First-principles data

Within r2SCAN+rVV10, the reaction Hf(NEtMe)4 → HfC12H32N4(H)* (in which the surface's O-H bond parts, with what it took from the surface in brackets; Hf(NEtMe)4 = tetrakis(ethylmethylamido)hafnium) at a full inhibitor layer of bis(dimethylamino)dimethylsilane (bound by SiMe2(NMe2)2 + H* → SiC4H12N* + C2H7N; 1.7 per nm²) on amorphous HfO2 with 6.7 OH per nm² (1.19 nm² cell) (remark: one patch of a glass that a learned potential made) is found to have a TS bond length of the reacting N–H pair of 1.32 Å, a TS bond length of the reacting O–H pair of 1.21 Å and a TS bond length of the reacting Hf–O pair of 4.48 Å.